Calculated properties

LaSnSe (100) surface in P4/nmm, 8.4 Å film
functional: DFT (r2SCAN)
mean nearest-neighbor separation: 2.878 Å
z$_{max}$ − z$_{min}$ of the slab's atomic positions: 6.806 Å
minimum atomic pair distance r$_{min}$: 2.828 Å

Ir$_4$Pt$_5$ (100) surface in I4/mmm, 8.2 Å film
functional: DFT (r2SCAN)
mean nearest-neighbor separation: 2.631 Å
z$_{max}$ − z$_{min}$ of the slab's atomic positions: 6.694 Å
minimum atomic pair distance r$_{min}$: 2.521 Å

ScCoPdAl (110) surface in F$\bar{4}$3m, 4.3 Å film
functional: DFT-PBEsol
mean nearest-neighbor separation: 2.459 Å
z$_{max}$ − z$_{min}$ of the slab's atomic positions: 2.531 Å
minimum atomic pair distance r$_{min}$: 2.395 Å

UAg$_2$Tl$_2$Se$_4$ (010) surface in C2/m, 8.3 Å film
functional: DFT-PBEsol
mean nearest-neighbor separation: 2.691 Å
z$_{max}$ − z$_{min}$ of the slab's atomic positions: 6.643 Å
minimum atomic pair distance r$_{min}$: 2.529 Å

ZrNi2Ge3 in I4/mmm, (101) surface, 7.7 Å film
functional: DFT (r2SCAN)
mean nearest-neighbor separation: 2.385 Å
z$_{max}$ − z$_{min}$ of the slab's atomic positions: 7.559 Å
minimum atomic pair distance r$_{min}$: 2.256 Å

TiMoGe$_4$ (110) surface in F222, 6.4 Å film
functional: DFT (r2SCAN)
mean nearest-neighbor separation: 2.513 Å
z$_{max}$ − z$_{min}$ of the slab's atomic positions: 6.130 Å
minimum atomic pair distance r$_{min}$: 2.481 Å

MnS6F2 in C2/m, sheet, 1 layer
functional: HSE06+D3
remark: not the ground state
mean nearest-neighbor separation: 2.080 Å
thickness excluding van der Waals radii: 3.270 Å
unit-cell parameter a: 3.547 Å
b-axis lattice constant: 8.943 Å

Sc$_2$SbSe (001) surface in Pmmn, 13.8 Å film
functional: DFT (r2SCAN)
mean nearest-neighbor separation: 2.796 Å
z$_{max}$ − z$_{min}$ of the slab's atomic positions: 12.89 Å
minimum atomic pair distance r$_{min}$: 2.711 Å

Ti6Al2C in Fm-3m, (111) surface, 14.1 Å film
functional: DFT-PBEsol
mean nearest-neighbor separation: 2.246 Å
z$_{max}$ − z$_{min}$ of the slab's atomic positions: 11.93 Å
minimum atomic pair distance r$_{min}$: 2.039 Å

Mg$_4$IrRhGe$_2$ (11$\bar{2}$0) surface in P$\bar{6}$m2, 10.7 Å film
functional: DFT (r2SCAN)
mean nearest-neighbor separation: 2.605 Å
z$_{max}$ − z$_{min}$ of the slab's atomic positions: 8.785 Å
minimum atomic pair distance r$_{min}$: 2.325 Å

HfNbWC$_3$ (11$\bar{2}$0) surface in P3m1, 7.9 Å film
functional: DFT (r2SCAN)
mean nearest-neighbor separation: 2.093 Å
z$_{max}$ − z$_{min}$ of the slab's atomic positions: 6.471 Å
minimum atomic pair distance r$_{min}$: 1.988 Å

ordered Sr$_{0.5}$Ca$_{0.5}$Te$_2$ (100) surface in P4/nbm, 10.3 Å film
functional: hybrid DFT (HSE06)
mean nearest-neighbor separation: 2.952 Å
z$_{max}$ − z$_{min}$ of the slab's atomic positions: 9.116 Å
minimum atomic pair distance r$_{min}$: 2.757 Å